- α-alumina (R-3c), tantalum substituting for aluminum (Ta(Al)), charge 0, spin 1, about C3 symmetry, nucleus: Al with 6 O at 1.84 to 1.97 Å, 2.85 Å from the atom with the most spin, mean of 3 alike: HSE06 hybrid DFT (remark: the isotropic part lacks core polarization) smallest-magnitude principal component of A(²⁷Al) 0.27 MHz, intermediate-magnitude principal value of the ²⁷Al hyperfine tensor 0.36 MHz, largest-magnitude principal component of A(²⁷Al) 2.39 MHz